A15 Cr3Si
functional: vdW-DF2
spin moment of Cr: 0.00 μB